With DFT (r2SCAN), we obtain for IrPt5Pd4Si5 in #5 (middle dopant pair) a lattice constant a of 5.685 Å, a lattice constant b of 28.26 Å, a lattice constant c of 5.691 Å and a shortest distance between the two Ir atoms of 3.999 Å.

Calculations on the (001) face of Ca2Ni in #63 (7.9 Å thick) with DFT (LDA) (remark: doubtful: it includes the strain energy of another functional's geometry) yield a surface energy of 0.8 J/m².

Calculations on the (010) face of K2PdS2 in #36 (11.5 Å thick) with hybrid DFT (HSE06) yield a mean distance to the nearest neighbour of 2.626 Å, a distance between the film's outermost nuclei of 10.28 Å and a shortest distance between two atoms of 2.359 Å.

With PET-OMat-S (machine-learned potential), we obtain for Au5Ag4Zn4 in #87 a lowest optical phonon at the zone centre (negative if imaginary) of 36.90 cm⁻¹.

With hybrid DFT (HSE06), we obtain for Ba2SiO4 (dibarium silicate) in #11 a lattice constant a of 5.839 Å, a lattice constant b of 5.724 Å, a lattice constant c of 7.783 Å, a density of 4.810 g/cm³, a mean distance to the nearest neighbour of 1.924 Å and a β of the conventional cell of 103.2 °. Measurements on Ba2SiO4 (Pnma) find a density of 5.4 g/cm³.

Calculations on the neutral H_i defect in Ca2MgCu2 in #164 (simulation box of 30 atoms) with DFT (r2SCAN) yield a largest shift of a host atom of 0.150 Å.

With PET-MAD-S 1.6 (machine-learned potential), we obtain for Rb2InBiBr6 in #146 a volume of 40 Å³ per atom.

With DFT (r2SCAN), we obtain for the (100) face of NbSiC2 in #31 (4.8 Å thick) a work function of 4.3 eV.